CdO (P63mc); DFT-r2SCAN; per-atom electron population of the occupied Cd(4d) states: 9.9; Cd 4d-band center vs. VBM (occupied states): -6.51 eV; per-atom electron population of the occupied O(2p) states: 5.3; O 2p-band center vs. VBM (occupied states): -1.97 eV
Sc4CoGa (C2/c, No. 15); DFT-r2SCAN; per-atom electron population of the occupied Ga(4p) states: 2.9; occupied Ga 4p band centre relative to EF: -1.76 eV
Y3PdZn3Si2 (P-62m); DFT-r2SCAN; per-atom electron population of the occupied Y(4d) states: 2.3; occupied Y 4d band centre relative to EF: -2.37 eV; per-atom electron population of the occupied Pd(4d) states: 9.4; occupied Pd 4d band centre relative to EF: -3.26 eV; per-atom electron population of the occupied Zn(3d) states: 10; occupied Zn 3d band centre relative to EF: -7.27 eV
Ti2TaPd3 (Cmmm, No. 65); DFT-r2SCAN; per-atom electron population of the occupied Ti(3d) states: 2.8; occupied Ti 3d band centre relative to EF: -1.74 eV; per-atom electron population of the occupied Ta(5d) states: 4.0; occupied Ta 5d band centre relative to EF: -2.30 eV; per-atom electron population of the occupied Pd(4d) states: 9.2; occupied Pd 4d band centre relative to EF: -3.89 eV
TmCuGe (P63/mmc, No. 194); DFT-r2SCAN; per-atom electron population of the occupied Tm(5d) states: 2.1; occupied Tm 5d band centre relative to EF: -3.06 eV; per-atom electron population of the occupied Cu(3d) states: 9.7; occupied Cu 3d band centre relative to EF: -3.67 eV; per-atom electron population of the occupied Ge(4s) states: 1.3; occupied Ge 4s band centre relative to EF: -9.26 eV
C6H10ClNO (C2/c, No. 15); r²SCAN+rVV10; per-atom electron population of the occupied C(2p) states: 2.9; C 2p-band center vs. VBM (occupied states): -4.59 eV; per-atom electron population of the occupied H(1s) states: 0.7; H 1s-band center vs. VBM (occupied states): -4.75 eV; per-atom electron population of the occupied O(2p) states: 4.7; O 2p-band center vs. VBM (occupied states): -2.58 eV
lacunar spinel GeV4S8; DFT-r2SCAN; per-atom electron population of the occupied Ge(4s) states: 1.3; Ge 4s-band center vs. VBM (occupied states): -10.72 eV; per-atom electron population of the occupied Ge(4p) states: 2.1; per-atom electron population of the occupied V(3d) states: 3.8; V 3d-band center vs. VBM (occupied states): -2.03 eV; per-atom electron population of the occupied S(3p) states: 4.6
RbTlHfSe3 (P21/m, No. 11); r²SCAN+rVV10; per-atom electron population of the occupied Rb(4p) states: 6.0; Rb 4p-band center vs. VBM (occupied states): -11.32 eV; per-atom electron population of the occupied Tl(6s) states: 1.8; Tl 6s-band center vs. VBM (occupied states): -4.49 eV; per-atom electron population of the occupied Tl(6p) states: 1.1; per-atom electron population of the occupied Hf(5d) states: 2.6
Sc3RuRh2Ge3 (Amm2, No. 38); DFT-r2SCAN; per-atom electron population of the occupied Sc(3d) states: 1.8; occupied Sc 3d band centre relative to EF: -2.16 eV; per-atom electron population of the occupied Ru(4d) states: 7.5; occupied Ru 4d band centre relative to EF: -2.29 eV; per-atom electron population of the occupied Rh(4d) states: 8.3; occupied Rh 4d band centre relative to EF: -2.77 eV
Sr2MnSnO6 (Fm-3m, No. 225); r²SCAN+U; per-atom electron population of the occupied O(2p) states: 5.2; O 2p-band center vs. VBM (occupied states): -2.24 eV
Mn2Pt9Zn (P4/mmm, No. 123); DFT-r2SCAN; per-atom electron population of the occupied Mn(3d) states: 5.5; occupied Mn 3d band centre relative to EF: -2.88 eV; per-atom electron population of the occupied Pt(5d) states: 9.0; occupied Pt 5d band centre relative to EF: -3.44 eV; per-atom electron population of the occupied Zn(3d) states: 10; occupied Zn 3d band centre relative to EF: -7.16 eV
La4GeTe2Se (P2/m, No. 10); r²SCAN+rVV10; per-atom electron population of the occupied Se(4p) states: 4.5; occupied Se 4p band centre relative to EF: -4.29 eV